We ran MACE-MPA-0 (machine-learned potential) on Ga2Al6N6AsP (space group Cm) (uniaxial ε_[100] = +3%, ε_⊥ = 0) and found that its E_strained − E_unstrained is 8.399 meV atom⁻¹ and its uniaxial normal stress (compression negative) is 6.666 GPa.
When Ca3ScAu4 (space group P4/mmm) (biaxially strained by -4.5% in the (001) plane, cell otherwise fixed) is calculated with PET-MAD-S 1.6 (machine-learned potential), the E_strained − E_unstrained is 42.72 meV atom⁻¹ and the mean in-plane stress σ_∥ (positive = tensile) is -7.425 GPa.
We ran r2SCAN+D3(BJ) on C6H4ClNO (space group P21) (+2% biaxial strain in the (100) plane, other dimensions held) and found that its E_strained − E_unstrained is 0.646 meV atom⁻¹ and its mean in-plane stress σ_∥ (positive = tensile) is 0.369 GPa.
We ran SevenNet-0 (machine-learned potential) on Cu2SiSe4 (space group I-42m) ((110) plane strained biaxially by +2.4%) and found that its E_strained − E_unstrained is 4.510 meV atom⁻¹ and its mean in-plane stress σ_∥ (positive = tensile) is 1.268 GPa.
We ran PET-OMAD-S+D3(BJ) (machine-learned potential) on gray As (space group R-3m) (+1% uniaxial strain along [1-100]) (remark: doubtful: it relaxed to a cell whose proportions differ from the given one's by over 8%) and found that its E_strained − E_unstrained is 0.624 meV atom⁻¹ and its uniaxial normal stress (compression negative) is 1.004 GPa.
When Pu3Al (space group P4mm) (+1.2% biaxial strain in the (001) plane) is calculated with PET-OMat-S (machine-learned potential), the E_strained − E_unstrained is 1.410 meV atom⁻¹ and the mean in-plane stress σ_∥ (positive = tensile) is 0.929 GPa.
When Rh7Ag (space group Fm-3m) (biaxially strained by +2.4% in the (001) plane, cell otherwise fixed) is calculated with PET-MAD-S 1.6 (machine-learned potential), the E_strained − E_unstrained is 24.32 meV atom⁻¹ and the mean in-plane stress σ_∥ (positive = tensile) is 11.10 GPa.
We ran EAM (force field) on Mg5Zr3 (space group I4/mmm) ((001) plane strained biaxially by -1.5%) and found that its E_strained − E_unstrained is 4.083 meV atom⁻¹ and its mean in-plane stress σ_∥ (positive = tensile) is -2.121 GPa.
When Ti4O5 (space group I4/m) ((001) plane strained biaxially by -2%) is calculated with HSE12s, the E_strained − E_unstrained is 13.89 meV atom⁻¹ and the mean in-plane stress σ_∥ (positive = tensile) is -11.90 GPa.
When MgCd4O5 (space group I4/m) (uniaxial ε_[100] = +2%, ε_⊥ = 0) is calculated with r²SCAN (remark: doubtful: two programs disagree under PBEsol), the E_strained − E_unstrained is 3.013 meV atom⁻¹.
When TiMoCo6 (space group P-6m2) ((0001) plane strained biaxially by -2%) is calculated with EAM (force field), the E_strained − E_unstrained is 10.05 meV atom⁻¹ and the mean in-plane stress σ_∥ (positive = tensile) is -6.829 GPa.
When monoclinic cadmium metasilicate (uniaxial strain ∥ [010]: +2%) is calculated with r²SCAN, the E_strained − E_unstrained is 2.622 meV atom⁻¹ and the uniaxial normal stress (compression negative) is 3.273 GPa.
When HfFe5 (space group F-43m) ((001) plane strained biaxially by +2%) is calculated with LDA, the E_strained − E_unstrained is 8.562 meV atom⁻¹ and the mean in-plane stress σ_∥ (positive = tensile) is 5.660 GPa.
We ran MEAM (force field) on L10 FePt (space group P4/mmm) (+1.5% shear strain between [110] and [001]) and found that its E_strained − E_unstrained is 0.998 meV atom⁻¹ and its shear stress is 1.599 GPa.
When Y3ScO6 (space group R-3) (biaxially strained by +2.25% in the (10-10) plane, cell otherwise fixed) is calculated with GGA-PBEsol, the E_strained − E_unstrained is 14.12 meV atom⁻¹ and the mean in-plane stress σ_∥ (positive = tensile) is 7.204 GPa.
We ran r²SCAN on Cs6TeSO8F2 (space group F-43m) ((111) plane strained biaxially by +3%) and found that its E_strained − E_unstrained is 4.845 meV atom⁻¹ and its mean in-plane stress σ_∥ (positive = tensile) is 1.127 GPa.
When Pd9NiAg2 (space group P4/mmm) (biaxially strained by -3% in the (001) plane, cell otherwise fixed) is calculated with r²SCAN (remark: doubtful), the E_strained − E_unstrained is 33.71 meV atom⁻¹ and the mean in-plane stress σ_∥ (positive = tensile) is -13.02 GPa.
We ran HSE06 on CdHg4Se3STe (space group C2221) ((010) plane strained biaxially by -2%) and found that its E_strained − E_unstrained is 3.504 meV atom⁻¹ and its mean in-plane stress σ_∥ (positive = tensile) is -0.934 GPa.
When epsilon-elemental iron (under +2.4% shear between [11-20] and [1-100]) is calculated with EAM (force field), the E_strained − E_unstrained is 0.538 meV atom⁻¹ and the shear stress is 0.602 GPa.
When In3GaAsSb3 (space group R3m) (+1.6% biaxial strain in the (10-10) plane, other dimensions held) is calculated with PET-OMat-S (machine-learned potential), the E_strained − E_unstrained is 4.755 meV atom⁻¹ and the mean in-plane stress σ_∥ (positive = tensile) is 1.414 GPa.
When rhombohedral Lu6MoO12 (uniaxial strain ∥ [0001]: -1%) is calculated with r²SCAN, the E_strained − E_unstrained is 1.216 meV atom⁻¹ and the uniaxial normal stress (compression negative) is -2.504 GPa.
When TiNb3Co7Cu (space group R3m) (uniaxial strain ∥ [11-20]: -1.5%) is calculated with MACE-MPA-0 (machine-learned potential), the E_strained − E_unstrained is 1.876 meV atom⁻¹ and the uniaxial normal stress (compression negative) is -3.191 GPa.
We ran r²SCAN on Hg4ZnSeTe4 (space group R3m) (-1% uniaxial strain along [0001]) and found that its E_strained − E_unstrained is 0.589 meV atom⁻¹ and its uniaxial normal stress (compression negative) is -0.559 GPa.
When CaCePd2As2 (space group Pmma) (uniaxial strain ∥ [001]: -1.6%) is calculated with PET-OMat-S (machine-learned potential), the E_strained − E_unstrained is 1.703 meV atom⁻¹ and the uniaxial normal stress (compression negative) is -1.631 GPa.